Compound & Symmetry & Theory & Result \\
\hline
C$_{10}$H$_{24}$N$_2$NiO$_6$ & #5 & r2SCAN+rVV10 & magnitude of C$_Q$(Ni) 18.7 MHz; highest-frequency Ni NQR line 9.36 MHz \\
MgTaNi14 & P4/mmm & DFT (r2SCAN) & magnitude of C$_Q$(Ta) 392 MHz; highest-frequency Ta NQR line 84.1 MHz \\
VBeH & #63 & DFT (r2SCAN) & magnitude of C$_Q$(Be) 0.125 MHz; highest-frequency Be NQR line 0.069 MHz; electric field gradient V$_{zz}$ at H 0.32 ×10²¹ V/m²; EFG asymmetry parameter η at the H site 0.91; magnitude of C$_Q$(H) 0.022 MHz; highest-frequency H NQR line 0.022 MHz \\
C$_{14}$H$_{24}$AuKN$_2$O$_6$S$_2$ & #2 & r2SCAN+rVV10 & magnitude of C$_Q$(N) 3.19 MHz; highest-frequency N NQR line 2.64 MHz; electric field gradient V$_{zz}$ at S 20.7 ×10²¹ V/m²; EFG asymmetry parameter η at the S site 0.77; magnitude of C$_Q$(S) 34.8 MHz; highest-frequency S NQR line 19.0 MHz \\
KLiInAs$_2$ & #12 & r2SCAN+rVV10 & magnitude of C$_Q$(Li) 0.115 MHz; highest-frequency Li NQR line 0.060 MHz; electric field gradient V$_{zz}$ at In -6.75 ×10²¹ V/m²; EFG asymmetry parameter η at the In site 0.62; magnitude of C$_Q$(In) 126 MHz; highest-frequency In NQR line 20.3 MHz \\
Pd$_8$Al$_2$S & #12 & DFT (r2SCAN) & magnitude of C$_Q$(S) 1.64 MHz; highest-frequency S NQR line 0.828 MHz \\
ScZn$_3$ & #194 & DFT (r2SCAN) & magnitude of C$_Q$(Zn) 9.44 MHz; highest-frequency Zn NQR line 2.53 MHz \\
ZrCrAs & #189 & DFT (r2SCAN) & magnitude of C$_Q$(Cr) 3.90 MHz; highest-frequency Cr NQR line 1.96 MHz \\
K2HgZn2Se4 & C2/m & r2SCAN+rVV10 & magnitude of C$_Q$(Zn) 8.43 MHz; highest-frequency Zn NQR line 2.28 MHz \\
Ca$_2$Pd$_6$SiB & #166 & DFT (r2SCAN) & magnitude of C$_Q$(B) 0.059 MHz; highest-frequency B NQR line 0.029 MHz \\
Zr$_6$Ti$_{12}$O & #166 & DFT (r2SCAN) & magnitude of C$_Q$(O) 0.037 MHz; highest-frequency O NQR line 0.011 MHz \\
Ag$_2$CuMnF$_8$ & #5 & r2SCAN+U & magnitude of C$_Q$(Mn) 32.0 MHz; highest-frequency Mn NQR line 9.14 MHz \\
Cs$_2$Rb$_3$InBr$_6$ & #12 & r2SCAN+rVV10 & magnitude of C$_Q$(In) 12.9 MHz; highest-frequency In NQR line 2.01 MHz \\
MgNb$_4$VO$_{12}$ & #1 & r2SCAN+U & magnitude of C$_Q$(V) 3.40 MHz; highest-frequency V NQR line 0.706 MHz \\
C$_6$H$_4$MoN$_6$O$_8$Zn$_2$ & #121 & r2SCAN+rVV10 & magnitude of C$_Q$(Mo) 0.096 MHz; highest-frequency Mo NQR line 0.029 MHz; electric field gradient V$_{zz}$ at H 2.86 ×10²¹ V/m²; EFG asymmetry parameter η at the H site 0.09; magnitude of C$_Q$(H) 0.198 MHz; highest-frequency H NQR line 0.153 MHz \\
VNICl$_3$ & #2 & r2SCAN+U+rVV10 & magnitude of C$_Q$(N) 0.869 MHz; highest-frequency N NQR line 0.718 MHz; electric field gradient V$_{zz}$ at I 152 ×10²¹ V/m²; EFG asymmetry parameter η at the I site 0.02; magnitude of C$_Q$(I) 2536 MHz; highest-frequency I NQR line 761 MHz \\
Mg$_{14}$HfCu & #38 & DFT (r2SCAN) & magnitude of C$_Q$(Cu) 20.8 MHz; highest-frequency Cu NQR line 10.4 MHz \\
CaLaBiO & #129 & r2SCAN+rVV10 & magnitude of C$_Q$(La) 47.0 MHz; highest-frequency La NQR line 10.1 MHz; electric field gradient V$_{zz}$ at Bi -9.20 ×10²¹ V/m²; EFG asymmetry parameter η at the Bi site 0.00; magnitude of C$_Q$(Bi) 93.8 MHz; highest-frequency Bi NQR line 15.6 MHz \\
Rb$_2$GdInO$_4$ & #164 & DFT (r2SCAN) & magnitude of C$_Q$(Gd) 426 MHz; highest-frequency Gd NQR line 213 MHz; electric field gradient V$_{zz}$ at In 8.26 ×10²¹ V/m²; EFG asymmetry parameter η at the In site 0.00; magnitude of C$_Q$(In) 154 MHz; highest-frequency In NQR line 25.7 MHz \\
CsRb$_2$CaBr$_5$ & #71 & r2SCAN+rVV10 & magnitude of C$_Q$(Rb) 8.74 MHz; highest-frequency Rb NQR line 4.39 MHz; electric field gradient V$_{zz}$ at Ca 0.56 ×10²¹ V/m²; EFG asymmetry parameter η at the Ca site 0.61; magnitude of C$_Q$(Ca) 0.557 MHz; highest-frequency Ca NQR line 0.115 MHz \\
AlTaW$_2$O$_8$ & #13 & r2SCAN+U & magnitude of C$_Q$(Ta) 603 MHz; highest-frequency Ta NQR line 124 MHz; electric field gradient V$_{zz}$ at W 17.6 ×10²¹ V/m²; EFG asymmetry parameter η at the W site 0.78 \\
(SCl$_3$)(AsF$_6$) & #19 & r2SCAN+rVV10 & magnitude of C$_Q$(S) 29.6 MHz; highest-frequency S NQR line 14.8 MHz \\
MgCrAu6 & P4/mmm & DFT (r2SCAN) & magnitude of C$_Q$(Cr) 0.486 MHz; highest-frequency Cr NQR line 0.243 MHz \\
BiOF & #62 & DFT (r2SCAN) & magnitude of C$_Q$(O) 2.85 MHz; highest-frequency O NQR line 0.854 MHz; electric field gradient V$_{zz}$ at F -3.39 ×10²¹ V/m²; EFG asymmetry parameter η at the F site 0.81 \\
Ca2HfPt4Si3 & P-4m2 & DFT (r2SCAN) & magnitude of C$_Q$(Hf) 579 MHz; highest-frequency Hf NQR line 124 MHz \\
C$_{12}$H$_{11}$N$_3$OS & #2 & r2SCAN+rVV10 & magnitude of C$_Q$(S) 27.2 MHz; highest-frequency S NQR line 14.3 MHz \\
Ca$_2$InSbP & #11 & r2SCAN+rVV10 & magnitude of C$_Q$(Sb) 392 MHz; highest-frequency Sb NQR line 112 MHz; electric field gradient V$_{zz}$ at P 5.10 ×10²¹ V/m²; EFG asymmetry parameter η at the P site 0.43 \\
CaY2BiO6 & R3 & DFT (r2SCAN) & magnitude of C$_Q$(Bi) 29.1 MHz; highest-frequency Bi NQR line 4.85 MHz \\
SrMnGa$_2$Ge & #123 & DFT (r2SCAN) & magnitude of C$_Q$(Mn) 9.33 MHz; highest-frequency Mn NQR line 2.80 MHz; electric field gradient V$_{zz}$ at Ga -16.4 ×10²¹ V/m²; EFG asymmetry parameter η at the Ga site 0.30; magnitude of C$_Q$(Ga) 67.6 MHz; highest-frequency Ga NQR line 34.3 MHz \\
BaSI & #12 & r2SCAN+rVV10 & magnitude of C$_Q$(S) 47.2 MHz; highest-frequency S NQR line 23.6 MHz; electric field gradient V$_{zz}$ at I 3.30 ×10²¹ V/m²; EFG asymmetry parameter η at the I site 0.49; magnitude of C$_Q$(I) 54.9 MHz; highest-frequency I NQR line 15.8 MHz \\
Ba$_2$Pt$_3$CuGa$_4$ & #115 & DFT (r2SCAN) & magnitude of C$_Q$(Cu) 23.1 MHz; highest-frequency Cu NQR line 11.6 MHz \\
NaCuZn$_2$Cl$_6$ & #15 & r2SCAN+rVV10 & magnitude of C$_Q$(Cu) 25.9 MHz; highest-frequency Cu NQR line 13.3 MHz; electric field gradient V$_{zz}$ at Zn 1.66 ×10²¹ V/m²; EFG asymmetry parameter η at the Zn site 0.66; magnitude of C$_Q$(Zn) 4.91 MHz; highest-frequency Zn NQR line 1.37 MHz \\